Simulation summary

tetragonal K2AsOF5 [I4mm, tetragonal]
functional: DFT (LDA)
energy of formation: -2.5 eV per atom

monoclinic Sc3Rb2CuO6 (scandium rubidium copper oxide) [C2/m, monoclinic]
functional: SevenNet-l3i5 (machine-learned potential)
energy of formation: -2.4 eV per atom

Hg3ZnSeTe3 [Pmm2]
functional: PET-MAD-S 1.6+D3(BJ) (machine-learned potential)
energy of formation: -0.3 eV per atom

orthorhombic intermetallic W3MoRh2 [Fmm2, orthorhombic]
functional: DFT-r2SCAN
energy of formation: 0.2 eV per atom